[transition-state theory on optB88-vdW//r2SCAN+rVV10] amorphous SiO2 with a methylated surface, used as a model of SiOCH, having 2.8 Si-CH3 and 1.4 OH per square nanometer, reaction O-H* + MoOF4 → O-MoOF3* + HF, 1.45 nm² cell, gas at 10 Pa (remark: not checked against measurements; one patch of a glass that a learned potential made; the slab may have a lower form): −k_B d ln k_des/d(1/T) of the gaseous product at 250 °C = 0.43 eV, base-10 logarithm of the product desorption rate constant in s⁻¹ at 250 °C = 12.1